Computed values

| Compound | Space group | System | Method | Remark | Result |
|---|---|---|---|---|---|
| CdMn2Te3 | P3m1 | -1% uniaxial strain along [0001] | PBE | - | volume 25 Å³/atom |
| Ni4GeSi | P-6m2 | at 12 GPa | PBE | - | lattice constant a 3.906 Å; lattice constant c 4.932 Å; density 8.549 g/cm³; mean distance to the nearest neighbour 2.312 Å; shortest distance from Ge to its first shell of neighbours 2.255 Å; longest distance from Ge to its first shell of neighbours 2.580 Å |
| trigonal ordered In$_{0.25}$Ga$_{0.75}$Se | P3m1 | - | PBE+D3(BJ) | - | mean electron effective mass 0.09 m_e |
| rhombohedral ordered Sc$_{0.5}$In$_{0.5}$N | R$\bar{3}$m | (0001) plane strained biaxially by -1% | PBE | without LO-TO splitting | highest zone-center phonon frequency 575 cm-1 |